## hydroxylated bixbyite In2O3(111) surface with 3.4 bridging OH groups per nm², Ti atom (in C6H18N3Ti; bonded to 3 N, and to O of the surface) of the adsorbed product of the step O-H* + Ti(NMe2)4 → O-Ti(NMe2)3* + HNMe2, adsorbed at a surface density of 0.56 × 10¹⁴ per cm²
PBEsol ΔSCF on r2SCAN+rVV10 geometries results
remark: not checked against measurements; the product may have lower forms; less sure for a transition metal in a compound
core-level Ti 2p3/2 binding-energy shift (relative to Ti bonded to 4 N in gaseous Ti(NMe2)4): -0.11 eV

## chlorinated rutile TiO2(110), with 2.6 terminal Cl and 2.6 bridging Cl per nm², surface Ti atom (bonded to 5 O, and to O of the adsorbate; 2.5 Å below the adsorbate-free surface's top heavy atom) beside intact adsorbed EtOH, adsorbed at a surface density of 0.87 × 10¹⁴ per cm²
r2SCAN ΔSCF on r2SCAN+rVV10 geometries results
remark: its lab check passed, but had no case like this; the substrate's Ti line converged slowly; less sure, as electrons probably drifted into a level that the hole pulls down; less sure for a transition metal in a compound
E_B(Ti 2p3/2) − E_B(substrate Ti 2p3/2): 0.12 eV
final-state component of the Ti 2p3/2 CLS (referenced to the substrate line): 0.05 eV

## bare TiN(100), surface Ti atom (bonded to 5 N, and to S of the adsorbate; level with the adsorbate-free surface's top heavy atom) beside intact adsorbed COS, coverage 0.86 per nm²
RPBE ΔSCF on r2SCAN+rVV10 geometries results
remark: its lab check passed, but had no case like this
E_B(Ti 2p3/2) − E_B(substrate Ti 2p3/2): 0.08 eV

## amorphous HfO2 bearing 6.7 OH groups per square nanometer, Ti atom (bonded to 4 O, and to 2 O of the surface) of intact adsorbed Ti(OMe)4, adsorbed at a surface density of 0.84 × 10¹⁴ per cm²
HSE06 ΔSCF on r2SCAN+rVV10 geometries results
remark: not checked against measurements; one small patch, and a learned potential made the glass; a bond of the surface opens; less sure, as electrons probably drifted into a level that the hole pulls down; less sure for a transition metal in a compound
core-level Ti 2p3/2 binding-energy shift (relative to Ti bonded to 4 O in gaseous Ti(OMe)4): -0.18 eV